Calculated properties

compound; system; method; remark; (+2/+1) charge transition level above the VBM of amorphous InGaZnO4 [eV]
near-interface Zn_Si in a-SiO2/a-InGaZnO4 (model 2); layer: amorphous SiO2, distance from interface 2: 1.6 Å, bonded atoms: 4 O; TASK; "one site in one model; one charge is only metastable; includes a wider rearrangement of the stack; involves a charge at which the stack's own anions bond to each other; not converged with the cell's size; the same calculation in HSE06 missed its lab check"; -0.57